Simulation summary

HSE06-D3(BJ)//r2SCAN+rVV10 gives the ligand transfer F* + BCl3 → Cl* + BFCl2, which hands Cl to a top Y atom (originally bonded to 8 F) on (010) surface of YF<sub>3</sub> (cell area 1.66 nm²) (remark: not checked against measurements) an energy of the most strongly bound state found (relative to the separated reactants) of -1.56 eV and a reaction energy (from the most strongly bound state found to the separated products) of 1.02 eV.

rev-vdW-DF2 predicts that the reaction NiCp(NO)(g) + 5 H2O2(g) → Ni(s) + 5 CO2(g) + 15/2 H2(g) + NO(g) (remark: this method missed its lab check, putting depositions too far uphill) has an electronic reaction energy of -12.26 eV, a reaction free energy with each gas at 1 bar (200 °C) of -17.92 eV, a reaction free energy with each gas at 1 bar (300 °C) of -18.80 eV and a reaction free energy with each gas at 1 bar (400 °C) of -19.69 eV.

r2SCAN+rVV10 on rescaled rev-vdW-DF2 geometries gives Si-terminated C49-TiSi<sub>2</sub>(021) with Ge in place of one Si atom 5.4 Å below the surface (a < c < b axis convention) (remark: the same calculation in rev-vdW-DF2 missed its lab check on pure metals; the real surface would probably be partly covered by its own adatoms) a substitution energy (Ge taken from solid Ge, Si returned to solid Si) of 0.26 eV.

HISS gives S on the O site complexed with an O vacancy (S<sub>O</sub>–V<sub>O</sub>) in monoclinic hafnia (3-fold Hf-coordinated O site (mean distance 2.08 Å) and 3-fold Hf-coordinated O site (mean distance 2.08 Å), total magnetic moment 1 μB for q = +3 and 0 μB for q = +2, metastable configuration for q = +3) (remark: it has rearranged away from the named sites; one charge is never the lowest (negative U); the host also self-traps holes; such values missed their lab check) a vertical photoionization energy (hole release from charge +3) of 2.51 eV.

DFT-LDA gives wurtzite AlN with Hf on 2.08% of the cation sites and C on 2.08% of the anion sites (stress-free, one quasi-random Al47HfCN47 cell, lowest unconstrained path found for polarization reversal in 48 formula units) (remark: not checked against measurements) a switching barrier of 86.7 meV per formula unit.

PBEsol on HSE06 geometries predicts that La on the Zr site (La<sub>Zr</sub>) in zirconium silicate in I4<sub>1</sub>/amd (charge +1, spin 1, about C1 symmetry, nucleus: O with 1 Si at 1.66 Å and 2 Zr at 2.20 to 2.30 Å, 2.26 Å from the atom with the most spin) (remark: the defect's images may have set the spin's place; the sign means little, as η is near 1) has a quadrupole coupling eQVzz/h of ¹⁷O of 3.39 MHz.

r2SCAN meta-GGA predicts that InGaZnO4 (R3m) with Ta on 4% of the Ga sites (4.9×10²⁰ cm⁻³) (crystal with Ga and Zn in separate layers, periodic array of neutral dopants, at the undoped r2SCAN lattice, no spin-orbit coupling) (remark: not checked against measurements) has a Fermi level above the conduction band edge of 1.116 eV.

r2SCAN meta-GGA predicts that Rh at an interstitial site (Rh<sub>i</sub>) in Ta<sub>2</sub>AlC in P6<sub>3</sub>/mmc has a magnetic moment of Rh of 0 μB, a relaxation volume of 13.1 Å³, a shortest Rh-Al distance of 2.25 Å and a shortest Rh-Ta distance of 2.84 Å.

CCSD(T)//ωB97X-D3(BJ) predicts that gaseous Mo(EtCp) (name: (ethylcyclopentadienyl)molybdenum) has a vertical ionization energy of 6.01 eV and an adiabatic electron affinity of 1.12 eV.

r2SCAN+rVV10 predicts that the anatase polymorph of TiO<sub>2</sub> with substitution of 1 Ti by Zn and 2 O by F in every 16 formula units (energetically most favorable arrangement found, stress-free cell (P-4m2)) (remark: not checked against measurements) has a mean bond length of Ti of 1.941 Å, an effective coordination number of Ti of 5.9, a mean bond length of Zn of 2.039 Å and an effective coordination number of Zn of 5.5.

ωB97M-V//r2SCAN+rVV10 predicts that the reaction O-H* + O-Ta(NtBu)(NEt2)2* → (O)2Ta(NtBu)(NEt2)* + HNEt2 (later ligand exchange; following O-H* + Ta(NtBu)(NEt2)3 → O-Ta(NtBu)(NEt2)2* + HNEt2; the grafted Ta is bonded to one O and one OH of the surface) on hydroxylated hexagonal La<sub>2</sub>O<sub>3</sub>(0001) surface with 10.0 OH/nm² (surface supercell of 1.20 nm²) (remark: r2SCAN+rVV10 missed its lab check on barriers; may be largely strain; other bonds change too) has an activation barrier of 0.51 eV and a reverse barrier (from the adsorbed products) of 0.33 eV.

rev-vdW-DF2//r2SCAN+rVV10 gives the reaction SiHCl* → Si* + HCl(g) (elimination from an adsorbed fragment; the group's Cl leaves with one of its own H atoms) bridging the two atoms of one dimer (Si and Si) on otherwise adsorbate-free Si(001)-(2×1) (surface supercell of 2.36 nm²) (remark: not checked against measurements; a structure isn't fully relaxed; the path was followed in a higher electronic state; the products lie above the transition state; the saddle covers only part of the step) an activation barrier (largest rise from a minimum to a saddle) of 0.68 eV.

optB88-vdW//rev-vdW-DF2 predicts that CH<sub>3</sub>N(CH)CH<sub>2</sub>* → CH<sub>3</sub>NCH<sub>2</sub>* + CH* on Al-terminated NiAl(100) (remark: the same calculation in rev-vdW-DF2 missed its lab check) has an activation barrier from the adsorbed reactant of 1.06 eV.

RPBE on rescaled r2SCAN geometries predicts that the defect pair of copper and off-center oxygen, each replacing one iridium atom, in iridium in Fm-3m (separated by 2.89 Å, their lattice sites by 2.72 Å, 1 host atom adjacent to both, 3 Ir around O, 108-site supercell) (remark: the same calculation in r2SCAN missed its lab check on indium's pairs in Cu and Ag; may include binding to the vacancy beside O) has a binding energy (positive if they attract) of 0.131 eV.

r2SCAN with HSE06 band edges gives As on the Ga site (As<sub>Ga</sub>) in ordered Ga<sub>0.75</sub>Al<sub>0.25</sub>P in P-43m (ordered alloy, at the chemical-potential limit that minimizes the defect formation energy, μ_As = 0 eV and μ_Ga = -1.05 eV referenced to the elements) (remark: the defect may not keep this charge in a larger cell; not checked against measurements) a formation energy with Fermi level at valence band top (charge -1) of 4.19 eV.

RPBE predicts that F at the coincidence interface of Ru(0001) with β-Si<sub>3</sub>N<sub>4</sub>(0001) (A = 1.58 nm² per solute, coincidence lattice of 25:3 surface meshes, azimuthal rotation 30°, Si<sub>3</sub>N<sub>4</sub> strained by 2.6% and 2.6%) (remark: the same calculation in r2SCAN missed its lab check; an idealized interface, with no sites tried inside the Si3N4; the fracture surfaces are metastable; includes a transfer of charge that parted faces wouldn't have) has a Rice-Wang change in the work of separation per solute atom (negative if embrittling) (solute on the Si3N4 fracture surface) of -2.43 eV.

HSE06 hybrid DFT predicts that an As dangling bond (backed by three Ga) near the interface of HfO2 on GaAs(110) (1.2 Å into the GaAs from interface 2, the lower (110) face of GaAs against HfO2, total charge 0, reaction: As• + H2O → As-OH + H) (remark: one path at one site in one model; the released atom ends up bonded, not free; an end point may not be fully relaxed; the end is hardly a minimum; the path dips below its start; not checked against measurements) has a reaction energy (final less initial state) of 2.08 eV.

r2SCAN meta-GGA gives an O atom (bonded to 3 In; 3.27 Å from the defect) at an O vacancy (charge +2; the missing O was bonded to 3 In; nearest metals In at 2.3 Å, In at 2.4 Å, In at 2.4 Å, In at 3.2 Å and In at 3.5 Å) in a-InZnO (In:Zn = 5:1) (remark: such values missed their lab check; a learned potential made the glass) a quadrupole coupling C_Q of ¹⁷O of 5.08 MHz and a field-gradient asymmetry η of 0.30.

r2SCAN meta-GGA gives an O atom (bonded to 2 In and 1 Zn; to 3 In and 1 Zn without the defect; 3.34 Å from the defect) at an O vacancy (charge +2; the missing O was bonded to 2 In and 1 Zn; nearest metals In at 2.4 Å, Zn at 2.5 Å, In at 2.6 Å, In at 3.3 Å and In at 3.6 Å) in amorphous In-Ga-Zn oxide (In:Ga:Zn = 10:1:1) (remark: such values missed their lab check; a learned potential made the glass; the structure isn't a minimum in HSE06; includes a lasting rearrangement of the glass) a quadrupole coupling C_Q of ¹⁷O of 3.76 MHz and a field-gradient asymmetry η of 0.88.

r2SCAN with half a core hole gives an O atom (neighbours Ga at 1.95 Å (which has 5 O), Ga at 1.97 Å (5 O), Ga at 2.09 Å (5 O), Zn at 2.21 Å (5 O)) in a-GaZnO (Ga:Zn = 5:1) (non-defective cell, melt-quench realization 1, spectrum broadened by 1 eV, photon energies calibrated using the experimental ZnO peak) (remark: such values missed their lab check; a learned potential made the glass) an onset of the O K-edge absorption (where the cross-section reaches 0.25 Mb) of 532.50 eV, a centroid of the O K-edge absorption (over 528 to 548 eV) of 539.17 eV, a peak energy of the O K-edge absorption (1st of 3 peaks) of 535.2 eV, a peak energy of the O K-edge absorption (2nd of 3 peaks) of 540.0 eV and a peak energy of the O K-edge absorption (3rd of 3 peaks) of 542.0 eV.

HISS gives Ir on the Al site (Ir<sub>Al</sub>) in wurtzite aluminum nitride (μ<sub>tot</sub>(q = -3) = 1 μB, μ<sub>tot</sub>(q = -4) = 0 μB) (remark: an unsure charge correction; such values missed their lab check) a relaxation energy (charge -3, from the geometry of charge -4) of 0.87 eV, a Huang Rhys factor (charge -3, from the geometry of charge -4) of 26, an effective phonon energy (charge -3, along the -3/-4 configuration coordinate) of 28 meV, a relaxation energy (charge -4, from the geometry of charge -3) of 0.80 eV, a Huang Rhys factor (charge -4, from the geometry of charge -3) of 23 and an effective phonon energy (charge -4, along the -3/-4 configuration coordinate) of 28 meV.

TASK gives an N vacancy with added F near the Al<sub>2</sub>O<sub>3</sub>/GaN(0001) interface (Al<sub>2</sub>O<sub>3</sub>/GaN interface 1, gallium-polar (0001) orientation of the GaN, 4.1 Å into the GaN) (remark: one site in one model; shallow levels aren't counted) a stable charge with the Fermi level at the VBM of GaN of 2 e and a stable charge with the Fermi level at the CBM of GaN of 0.00 e.

PBEsol on HSE06 geometries predicts that Ge on Y's site next to Si on Y's site in cubic Y2O3 in Ia-3 (charge +1, spin 1/2, on the Y site with 6 O at a mean 2.28 Å and the Y site with 6 O at a mean 2.28 Å, about C1 symmetry, nucleus: O with 3 Y at 2.17 to 2.24 Å, 2.59 Å from the atom with the most spin, the lower in isotropic coupling's size of 2 such) (remark: this charge is never the stable one) has an isotropic ¹⁷O hyperfine coupling a of -34.2 MHz, an axial ¹⁷O hyperfine coupling b (A∥ = a + 2b) of -9.41 MHz, a quadrupole coupling eQVzz/h of ¹⁷O of -1.99 MHz and a net spin on the atom (in its Voronoi cell) of 0.077 electrons.

HSE06 hybrid DFT predicts that Mg on Zn's site next to W on In's site in InGaZnO4 in P2/m (Ga and Zn ordered in rows, charge +2, spin 1/2, on the In site with 6 O at a mean 2.19 Å, about C1 symmetry, nucleus: O with 1 W at 2.01 Å, 1 Zn at 2.06 Å and 2 In at 2.22 to 2.24 Å, 2.01 Å from the atom with the most spin, the lower in isotropic coupling's size of 2 such) (remark: sensitive to the k-mesh) has a principal ¹⁷O hyperfine value (smallest in size) of 1.53 MHz, a principal ¹⁷O hyperfine value (middle in size) of 2.00 MHz, a principal ¹⁷O hyperfine value (largest in size) of -13.7 MHz and a core-polarization part of the isotropic ¹⁷O hyperfine coupling of 2.11 MHz.